Calculated properties

Formula, Space group, Case, Theory, Remark, Mean electron mass [m_e], experiment
AlB5N6, "Amm2, orthorhombic", pressure: 1 GPa, GFN1-xTB (tight binding), doubtful, 1.26, -
Rb2TlBiCl6, Fm-3m, on the lattice of Cs2TlBiCl6, PBEsol, -, 0.27, -
SnSiO4, "P2, monoclinic", -, PBEsol, -, 0.47, -
SnSrHfTiO6, "Pmm2, orthorhombic", -, PW91, doubtful, 0.87, -
GaAl3N4, "P3m1, trigonal", +3% biaxial strain parallel to (0001), revPBE+D3(BJ), -, 0.26, -
TiO2, "P6222, hexagonal", -2% biaxial strain parallel to (10-10), GFN1-xTB (tight binding), -, 1.97, "unstrained TiO2 (anatase, I41/amd): electron mass 1 m_e (single crystal)"
PbSb2O6, P-31m, -, r2SCAN+rVV10+SOC, -, 0.41, -
Li2SbNbO6, "R-3, rhombohedral", -, PBE, -, 0.69, -
K3SbS4, Cmc21, -, LDA, -, 0.46, -
Al5BP6, "Cm, monoclinic", -, PBEsol, -, 0.33, -
LaScNb2O8, "I-4, tetragonal", -, mBJ, -, 6.09, -
BN, "P-6m2, hexagonal", -1.5% biaxial strain parallel to (0001), rev-vdW-DF2, -, 0.81, -
HfSnSi2O8, I-4m2, -0.5% uniaxial strain along [001], PBEsol, -, 0.42, -
GaS, "R3m, rhombohedral", +2.4% uniaxial deformation along [0001], PBE+D3(BJ), -, 0.46, -
WMoTe4, "P-6m2, hexagonal", pressure: 1.5 GPa, LDA, -, 0.42, -
Cu2GaInO4, "P-3m1, trigonal", -, LDA (VWN), -, 0.47, -
Cs2MnS2, "Ibam, orthorhombic", -, PBEsol, doubtful, 4.97, -
GeTi3O8, "P312, trigonal", "uniaxial [0001] strain of -4.5%, laterally clamped", GFN1-xTB (tight binding), -, 2.48, -
ZrTe2I2, -, nanosheet, PBEsol, doubtful, 0.80, -
Mg2SnSiO6, R3, "+3% biaxial strain in the (0001) plane, other dimensions held", r2SCAN, -, 0.37, -
K4TiSe4, "P-43m, cubic", -, PBE, doubtful, 1.80, -
Zn2SSe, "P3m1, trigonal", +0.5% biaxial strain parallel to (0001), PBE, -, 0.13, -
Na2CuF4, "P21/c, monoclinic", +3% uniaxial deformation along [010], SCAN, doubtful, 6.61, -
CSi3O8, Cmmm, -, PBEsol, -, 0.54, -